DFT results

According to DD-RSH-CAM, C substituting for Al in MgAl₂O₄ spinel (No. 227) (remark: a further charge may be stable; this method missed its lab check) has a max. stable charge state q of 1 e and a lowest stable charge state of -1 e. According to r²SCAN with HSE06 band edges, La on Zn's site in Zn2SnO4 (P4122) (on the 4c site with 4 O neighbours at a mean 1.99 Å) (remark: a further charge may be stable; this method missed its lab check) has a max. stable charge state q of 1 e and a lowest stable charge state of 0.00 e. At the r²SCAN with HSE06 band edges level, Au substituting for Hf in orthorhombic HfZrO₄ (No. 65) shows a max. stable charge state q of 1 e and a lowest stable charge state of -3 e. According to HSE06, a Mo interstitial in zinc-blende SiC (remark: a lower state may be missing; a further charge may be stable; this method missed its lab check) has a max. stable charge state q of 3 e and a lowest stable charge state of 0.00 e. According to HSE06, Cl substituting for N in cubic BN (No. 216) has a max. stable charge state q of 2 e. According to HSE06, Gd substituting for Ge in tetragonal GeSi₃ (No. 115) (an ordered alloy) (remark: this method missed its lab check) has a max. stable charge state q of 1 e and a lowest stable charge state of -1 e. According to r²SCAN with HSE06 band edges, Zr substituting for Mg in cubic MgZn₇Se₈ (No. 216) (an ordered alloy) (remark: a further charge may be stable) has a max. stable charge state q of 2 e and a lowest stable charge state of 0.00 e. According to r²SCAN+rVV10 with HSE06 band edges, a Mg interstitial in monoclinic As₂Se₃ (No. 14) (remark: a further charge may be stable; a lower state may be missing) has a max. stable charge state q of 2 e and a lowest stable charge state of 0.00 e.